First-principles data

Lu2LaSbO6 [R32] / r2SCAN / hole mass (harmonic mean over directions) 2.014 m_e
ordered Cd0.8Zn0.2Se [Imm2] / PBE+D3 / hole mass (harmonic mean over directions) 0.164 m_e
Al5AuS8 [F-43m] / PBE+D4 / hole mass (harmonic mean over directions) 0.894 m_e / shear modulus (Hill average) 35.82 GPa / Young's modulus (Hill average) 95.56 GPa / elastic constant C11 124.5 GPa / elastic constant C12 81.65 GPa
AlLuGa2O6 [R3], uniaxially strained by -1% along [0001] / r2SCAN / hole mass (harmonic mean over directions) 2.136 m_e
Zr2PbBaO6 [I4mm] / PBEsol / hole mass (harmonic mean over directions) 1.051 m_e
PF4I [P4/nmm] / PBE+D3(BJ) (remark: doubtful) / hole mass (harmonic mean over directions) 2.123 m_e
WSnO5 [I4mm], using the TiWO5 cell parameters / PBEsol (remark: doubtful) / hole mass (harmonic mean over directions) 1.398 m_e
magnesium chloride [P42/mnm] / PBE+D3 / hole mass (harmonic mean over directions) 1.515 m_e
phosphorus pentaselenide [Fdd2], -2.4% (100) biaxial strain / optB88-vdW / hole mass (harmonic mean over directions) 1.181 m_e / energy relative to the unstrained cell 2.819 meV/atom / mean in-plane stress, positive in tension -0.705 GPa
AlInSc2N4 [R-3m] / PBEsol / hole mass (harmonic mean over directions) 0.626 m_e
MoW2O9 [Cmmm] / r2SCAN / hole mass (harmonic mean over directions) 1.888 m_e
Ga3InMg2O8 [R-3m], (0001) biaxial strain, ε∥ = +1.6%, ε⊥ = 0 / PBEsol (remark: doubtful) / hole mass (harmonic mean over directions) 1.558 m_e
NbTaNa2O6 [R3] / PBE (remark: doubtful) / hole mass (harmonic mean over directions) 3.323 m_e
Si2GeN4 [P21/m], uniaxially strained by -2% along [100] / PBE / hole mass (harmonic mean over directions) 1.068 m_e
lead selenide [I4/mmm] / LDA (remark: doubtful: the gap is so narrow that the bands may be inverted) / hole mass (harmonic mean over directions) 0.097 m_e; vs observed: PbSe (Fm-3m): hole mass = 0.34 m_e (300 K)
ZnCd3S2Se2 [Pm], (001) biaxial strain, ε∥ = +2.4%, ε⊥ = 0 / PBEsol / hole mass (harmonic mean over directions) 0.206 m_e / energy relative to the unstrained cell 10.59 meV/atom / mean in-plane stress, positive in tension 2.948 GPa